Q: What does DD-PBE0 on HSE06 geometries give for an Au interstitial defect in gallium nitride GaN (charge 0, spin 1/2, about C1 symmetry, nucleus: Ga with 2 N at 1.90 to 1.91 Å, 1 Au at 2.29 Å and 3 Ga at 2.50 to 2.72 Å, part of the defect and with the most spin) (remark: the isotropic part lacks core polarization)?
A: The isotropic ⁶⁹Ga hyperfine coupling a is 2922 MHz and the axial ⁶⁹Ga hyperfine coupling b (A∥ = a + 2b) is 88.8 MHz.